## otherwise hydrogen-covered silicon (001)-(2×1) surface with SB steps in the rebonded configuration, reaction AsH2C(CH3)3(g) → AsHC(CH3)3* + H* (dissociative adsorption) at two neighbouring rebonded atoms at a step's foot (bare Si and bare Si), 4.73 nm² surface cell
rev-vdW-DF2//r²SCAN+rVV10 results
remark: not checked against measurements
adsorption energy before reaction (negative if bound): -1.34 eV
reaction energy (from the separated reactants to the product): -2.90 eV

## Si0.5Ge0.5(100), with OH on each dimer's Si and H on its Ge, on alternate sides of the row, etch step (*Ge)(*GeH)(*Si)Si(OH) + H2O(g) → (*GeH)(*Si)Si(OH)2 + *GeH (H2O breaking the Si-Ge back bond), at the Si that starts bonded to O at 1.66, Si at 2.36, Ge at 2.39 and Ge at 2.47 Å, whose 2.39 Å bond breaks, 1.22 nm² cell
HSE06-D3(BJ)//r²SCAN+rVV10 with a ωB97M-V cluster correction results
remark: not checked against measurements; one random arrangement of the alloy
adsorption energy before reaction (negative if bound): -0.63 eV
reaction energy (from the separated reactants to the product): -0.30 eV